DFT results

Calculations on Mn6OF11 (Cm, no. 8) with r2SCAN+U yield an energy above the hull (EAH) of 28 meV/atom and a crystallographic density D_x of 4.02 g/cm3.
Calculations on Zr4Ru3Pd (Pmmm) with DFT (r2SCAN) yield a stiffness coefficient c11 of 306 GPa, a stiffness coefficient c12 of 121 GPa, a stiffness coefficient c13 of 119 GPa, a stiffness coefficient c22 of 270 GPa, a stiffness coefficient c23 of 142 GPa and a stiffness coefficient c33 of 273 GPa.
Calculations on Sr2Ir3ZnSn4 intermetallic (P-4m2, no. 115) with DFT (r2SCAN) yield a reflectivity (450 nm) of 48 %, a reflectivity (550 nm) of 57 %, a reflectivity (633 nm) of 52 % and a reflectivity (650 nm) of 54 %.
With r2SCAN+rVV10, we obtain for Li2AgSbBr6 (R3, no. 146) a computed direct band gap of 2.95 eV and a computed E_g^SOC of 2.54 eV.
With r2SCAN+rVV10, we obtain for Ba2ZnPN (P21/m, no. 11) a stiffness coefficient c46 of 0.2 GPa.
With r2SCAN+rVV10, we obtain for the cerium titanium antimonide Ce3TiSb5 (P63/mcm, no. 193) a DOS at the Fermi level (SOC included) of 0.53 per eV per atom.
Calculations on the barium niobium sulfide BaNbS3 (P63/mmc, no. 194) with DFT (r2SCAN) yield a Fermi-level density of states of 0.27 per eV per atom.
Calculations on the silver mercury neptunium oxide AgHg2NpO6 (P-1, no. 2) with r2SCAN+rVV10 yield an electron DOS mass m_de of 45 m_e, a conduction-band effective DOS at 300 K of 7.6e+21 cm⁻³, an energy offset of the second conduction band from the first of 0.45 eV, an effective mass (holes) of 2.8 m_e, a DOS effective mass m*_DOS (holes) of 2.8 m_e and a N_v at 300 K of 1.2e+20 cm⁻³.
Calculations on Hf2CuBi (P21/m) with DFT (r2SCAN) yield a Bi quadrupolar coupling magnitude of 103 MHz and a Bi NQR frequency ν_NQR (highest line) of 16.3 MHz.
With DFT (r2SCAN), we obtain for the copper silicide Cu10Si3 (P63/m, no. 176) a worst-axis ρ_0λ of 13.3 ×10⁻¹⁶ Ω m².
Calculations on Rb2SeS2 (Cmc21, no. 36) with r2SCAN+rVV10 yield an electron DOS mass m_de of 0.96 m_e, a conduction-band effective DOS at 300 K of 2.3e+19 cm⁻³, an energy offset of the second conduction band from the first of 0.90 eV, an effective mass (holes) of 3.4 m_e, a DOS effective mass m*_DOS (holes) of 4.7 m_e and a N_v at 300 K of 2.5e+20 cm⁻³.
Calculations on the iridium zinc boride IrZnB (P21/m, no. 11) with DFT (r2SCAN) yield a B quadrupolar coupling magnitude of 0.881 MHz and a B NQR frequency ν_NQR (highest line) of 0.440 MHz.
With DFT (r2SCAN), we obtain for CaNi6Ga6 intermetallic (Immm, no. 71) an Im ε_inter at ħω = 3 eV of 13 and an Im ε_inter at ħω = 5 eV of 8.9.
Calculations on FrY(SeO4)2 (P-3, no. 147) with DFT (r2SCAN) yield a mean Bader atomic volume of francium of 42.2 Å³, a mean Bader atomic volume of yttrium of 12.7 Å³, a mean Bader atomic volume of selenium of 8.5 Å³ and a mean Bader atomic volume of oxygen of 18.7 Å³.
Calculations on the thulium nickel phosphide TmNi2P2 (I4/mmm, no. 139) with DFT (r2SCAN) yield a reflectivity (450 nm) of 44 %, a reflectivity (550 nm) of 43 %, a reflectivity (633 nm) of 48 % and a reflectivity (650 nm) of 50 %.
Calculations on the cerium indium chloride CeInCl4 (C2/c, no. 15) with r2SCAN+U yield a minimum cerium–chlorine bond distance d_min of 2.73 Å and a minimum indium–chlorine bond distance d_min of 2.92 Å.